α-quartz SiO2 (P3221, #154), H–N defect pair (H_i–N_O), charge state -1, total spin 1/2, approximate point group C1 by PBEsol on HSE06 geometries (remark: this charge is never the stable one) -> integrated spin density summed over all H sites 0.24 electrons, integrated spin density summed over all N sites 0.07 electrons, integrated spin density summed over all O sites 0.39 electrons, integrated spin density summed over all Si sites 0.30 electrons
Si(OEt)4 adsorbed on Si(111), with one CH3 on each top Si atom, adsorbed as the whole molecule, 0.87 per square nanometre by r2SCAN+rVV10 -> Bader net charge on the adsorbed molecule or its fragments -0.02 e, vacuum level shift upon adsorption -0.14 eV
P at the Σ11 (332)[1-10] symmetric tilt grain boundary in bcc Mo, most energetically favourable site, 1 impurity atom per 0.93 nm² by DFT (r2SCAN) -> distance from the P solute to the nearest Mo atom 2.29 Å, q_Bader of the P solute -1.11 e, site volume of the P solute from Voronoi tessellation 13.1 Å³
GaCl3 on amorphous HfO2 with 6.7 OH/nm², adsorbed as the whole molecule, 0.84 per square nanometre by r2SCAN+rVV10 (remark: not checked against measurements; one small patch, and a learned potential made the glass; counts from the monomer, though the vapour can be largely dimers; a bond of the surface opens) -> energy of adsorption, negative when adsorption is favorable -2.39 eV
InGaZnO4 in the amorphous state, H atom (neighbours Ga at 1.60 Å (which has 3 O), Zn at 2.18 Å (4 O), In at 2.29 Å (5 O); nearest O at 2.44 and 2.63 Å) at an O vacancy holding one H (charge +1; as H on metal; the missing O was bonded to 1 In, 2 Ga and 1 Zn; nearest metals Ga at 1.8 Å, Zn at 2.1 Å, In at 2.3 Å, Ga at 2.3 Å and Ga at 3.4 Å) by DFT (r2SCAN) (remark: such values missed their lab check, which had only other elements; a learned potential made the glass) -> ²H quadrupolar coupling constant (C_Q) 0.070 MHz, EFG asymmetry parameter η 0.25
aqueous cleavage of the Si-O bond of SiF2-O in the ring SiF2O(SiH2O)2 (a cluster model of strained SiO2) by water (helped by H3PO4), 1 M etchant, 3 more waters treated explicitly, associative channel by ωB97M-V/SMD//B3LYP-D4 (remark: this method missed its lab check) -> reactant complex (RC) electronic energy relative to infinitely separated reactants -37.8 kJ/mol, TS1 electronic energy relative to the free reactants (Si-O bond forms) -19.2 kJ/mol, electronic energy change from the separated reactants to the first intermediate (adduct) -17.6 kJ/mol, TS2 electronic energy (H transfer, vs. free reactants) -12.8 kJ/mol, electronic energy change on forming the second intermediate (an adduct) from the isolated reactants -21.5 kJ/mol, ΔE‡_elec (separated reactants → TS3, Si–O bond rupture with H transfer) -9.5 kJ/mol
H-covered Si(001)-2×1, reaction C (second layer) + Si (top layer) → C (top layer) + Si (second layer) (direct exchange between the top two layers; the two bonded atoms swap places directly, with no adatom or vacancy to help), 2.36 nm² cell by transition-state theory on r2SCAN+rVV10 (remark: not checked against measurements; a spin crossing wasn't calculated; a structure isn't fully relaxed; its electronic state is in doubt) -> lg(k/s⁻¹) at 400 °C -9.1, lg(k/s⁻¹) at 600 °C -3.8, lg(k/s⁻¹) at 800 °C -0.6, lg(k/s⁻¹) at 1000 °C 1.7
elementary step *Ru(acac)2 → *Ru(acac) + *acac on the Ru(0001) facet, acac: acetylacetonate by rev-vdW-DF2 -> transition-state Ru–O bond length for the bond being broken 2.62 Å, modulus of the imaginary harmonic frequency of the transition structure on a rigid slab 20 cm^-1, net QTAIM charge on the adsorbate in the transition state -1.40 e, ZPE correction to Ea,fwd -0.04 eV
the gas-phase dissociation WO2I2 → WOI2 + O by CCSD(T)//ωB97X-D3(BJ) (remark: not checked against measurements; some of this molecule's thresholds have a large triples correction) -> bond dissociation energy at 0 K 7.03 eV
SiMe4 adsorbed on fluorinated monoclinic ZrO2(-111), with 18.0 F per nm², adsorbed as the whole molecule, 0.75 per square nanometre by rev-vdW-DF2//r2SCAN+rVV10 (remark: not checked against measurements; the surface is metastable, as it has a lower form) -> energy of adsorption, negative when adsorption is favorable -0.32 eV
intermediate in the aqueous cleavage of the In-P bond of In(OH)2(H2O)-PH2 (a cluster model of InP) by water, 3 further explicit waters, in pure water, hydrolysis; at this point: with the bond whole and no new group other than water on the metal by ωB97M-V/SMD//B3LYP-D4 -> Wiberg bond index (WBI) for the In-P bond to the departing group 0.44, IAO charge on the central In atom 1.49 e, leaving-phosphorus IAO charge 0.20 e